DFT results

Crystal, System, Method, Remark, O 1s chemical shift referenced to the oxygen atom bonded to 2 H in the free H2O molecule [eV]
bare amorphous InGaZnO4, "O atom (bonded to 2 H, and to Zn of the surface; donating an H bond to O) of intact adsorbed H2O, coverage 0.86 per nm²", PBEsol ΔSCF on r2SCAN+rVV10 geometries, "not checked against measurements; one small patch, and a learned potential made the glass; at best metastable, as a reacted form is lower", -0.44